clean Mo(110), band of the C-C stretch of CH bonded to two C and Mo (mixed with the bend of CH bonded to two C and two Mo; the highest in wavenumber of 3 such; 2 modes per cell) at the reacting site after the step aniline → NHPh* + H* (aniline dissociates at a bond to H), 1.1 nm² supercell / rev-vdW-DF2 (remark: the product may have lower forms) / mean bond length ⟨r⟩ of the stretching bonds: 1.451 Å